Computed values

Task: estimate the rSCAN result for an ultrathin sheet of SnGeSe2 (space group Pmc21) (3 layers) (remark: doubtful).
Answer: EA 4.4 eV

Task: estimate the HSE06@PBE result for an ultrathin sheet of Ge2SSe (space group Pmc21) (1 layer).
Answer: EA 3.1 eV

Task: estimate the DFT (PBE) result for the CdZnSSe(11-20) surface (space group P3m1) (4.1 Å film).
Answer: EA 3.6 eV

Q: What does DFT-LDA give for the BSbO4(100) surface (space group I-4) (9.6 Å film)?
A: The EA is 4.3 eV.

Task: estimate the r2SCAN meta-GGA result for the Na2Be2O3(001) surface (space group P21/c) (9.8 Å film).
Answer: EA 1.2 eV

Task: estimate the HSE06 hybrid DFT result for a sheet of Mo2S3Te.
Answer: EA 3.9 eV

Task: estimate the PBE+D3(BJ) result for a sheet of SbScSe2Te (space group R3m) (1 layer) (remark: doubtful).
Answer: EA 4.0 eV

Q: What does DFT (PBE) give for the In2AlSb3(11-20) surface (space group P3m1) (4.5 Å film)?
A: The EA is 3.5 eV.

Task: estimate the HSE06 hybrid DFT result for the In2GaAsSb2(010) surface (space group Imm2) (13.5 Å film).
Answer: EA 4.3 eV

Q: What does DFT-LDA give for a sheet of WMoS4 (space group Cm) (1 layer)?
A: The EA is 4.2 eV.

Task: estimate the DFT (PBE) result for the tetragonal lithium indium oxide(100) surface (8.7 Å film).
Answer: EA 3.6 eV

Q: What does DFT (PBEsol) give for the (110) surface of Na2Mg2SbAs (space group Pmma) (6.7 Å film)?
A: The EA is 3.6 eV.

Task: estimate the HSE06+D3(BJ) result for the Cd2SSe(11-20) surface (space group P3m1) (8.6 Å film).
Answer: EA 4.0 eV

Q: What does HSE06 hybrid DFT give for the cristobalite-type germanium dioxide(100) surface (space group P41212) (9.9 Å film)?
A: The EA is 4.7 eV.

Task: estimate the HSE06@PBE result for the trirutile magnesium tantalate(001) surface (18.4 Å film).
Answer: EA 4.1 eV

Task: estimate the rSCAN result for a sheet of PbGeSe2 (remark: doubtful).
Answer: EA 3.8 eV